DFT results

Ti5NbC2As2 (Amm2) by DFT-r2SCAN -> mean interatomic distance between titanium and its 2 nearest neighbouring atoms 2.151 Å